Simulation summary

Crystal	System	Method	Remark	Shortest O_ads–Ta_surf bond distance [Å]
H2O on bare θ-TaN(0001) with an Ta outermost layer	coverage 1.12 per nm², intact	vdW-DF2	the surface is metastable, as it has a lower form; at best metastable, as a reacted form is lower in r2SCAN+rVV10	2.34